| compound | symmetry | case | theory | remark | result |
|---|---|---|---|---|---|
| Ti3MoCo4 | R-3m | - | HSE06 | doubtful | density of states N(E) averaged over approximately E_F ± 0.2 eV 0.314 states/eV per atom; spin polarization ratio near the Fermi energy 47.55 %; largest single-site spin moment (m_max) 1.730 Bohr magnetons |
| orthorhombic intermetallic Ir4CuAl3 | Pmmm | - | vdW-DF-cx | - | density of states N(E) averaged over approximately E_F ± 0.2 eV 0.385 states/eV per atom |
| rhombohedral CsPtF6 (cesium platinum fluoride) | R-3m | -3% [1-100] uniaxial strain, lateral dimensions fixed | r²SCAN | doubtful: a control may not isolate what it is meant to, or may not be quite as described | density of states N(E) averaged over approximately E_F ± 0.2 eV 1.613 states/eV per atom |
| CuV2S6 | C2/m | - | MS0 | doubtful | density of states N(E) averaged over approximately E_F ± 0.2 eV 0.416 states/eV per atom |